Simulation summary

According to GFN1-xTB (tight binding), B4P3N (P63mc) has a volume of 10.3 Å³/atom.
At the rSCAN level, a neutral S vacancy in Mg4SSe2Te (Cm) (32-atom cell, from the pure elements) (remark: doubtful: it includes the strain energy of another functional's geometry) shows a formation energy of 4.77 eV.
At the r²SCAN level, SnGeSb2Te5(010) surface (Cm) (6.1 Å thick film) shows an ionization potential of 4.39 eV.
At the DFT-LDA level, the (010) surface of Bi3SbS2Te4 (Cm) (4.2 Å film) shows a surface energy of 0.36 J/m2.
At the r²SCAN level, vacancy-ordered double perovskite cesium chlorostannate(111) surface (Fm-3m) (18.6 Å thick film) shows a mean distance to the nearest neighbour of 2.724 Å, a distance between the film's outermost nuclei of 14.93 Å and a shortest distance between two atoms of 2.446 Å.
At the GGA-PBE level, a (11-20) slab of manganese monotelluride (MnTe) (P63/mmc) (4.2 Å thick film) (remark: not the ground state) shows a surface energy of 0.20 J/m2.
At the GGA-PBEsol level, AgNaCl2(110) surface (P4/mmm) (5.5 Å thick film) shows an ionization potential of 5.37 eV.
At the GGA-PBEsol level, MoPt2-type Pt2V(001) surface (Immm) (16.8 Å thick film) shows a work function of 5.37 eV.
At the GGA-PBEsol level, InAgRb2Br5Cl (I4mm) (remark: doubtful: the cell and its end members may not have kept one structure) shows an energy of mixing from Rb2AgInBr6 and Rb2AgInCl6 in the Fm-3m structure of 2.177 meV/atom.
According to GGA-PBEsol, AlNi2Ti(110) surface (Fm-3m) (4.2 Å thick film) has a density of states within about 0.2 eV of the Fermi level of 1.158 states/eV per atom.
At the DFT-LDA level, CuNa2F4 (P21/c) shows a largest spin moment on one atom of 0.693 μB.
According to HSEsol, a (110) slab of lanthanum orthotantalate (LaTaO4) (C2/m) (7.7 Å thick film) has a computed band gap of 5.71 eV.